MnCu$_{2}$GeTe$_{2}$S$_{2}$ (C2) by DFT-r2SCAN → electron effective mass m$_{n}$* (density of states) 0.29 m_0, electron effective density of states (Nc) at room temperature 4e+18 cm^-3, CB1–CB2 separation within the CBM spin channel 0.78 eV, hole eff. mass 1.2 m_0, hole density-of-states effective mass 2.1 m_0, effective density of states at the valence band edge at room temperature 7.7e+19 cm^-3
intermetallic Ti$_{2}$MnPt$_{9}$ (P4/mmm) by DFT-r2SCAN → V$_{zz}$ at the Ti nucleus -0.20 ×10²¹ V/m², Ti quadrupolar asymmetry parameter η$_{Q}$ 0.01, Ti quadrupolar coupling constant C$_{Q}$ (absolute value) 1.20 MHz, highest Ti NQR frequency 0.257 MHz, V$_{zz}$ at the Mn nucleus 0.90 ×10²¹ V/m², Mn quadrupolar asymmetry parameter η$_{Q}$ 0.11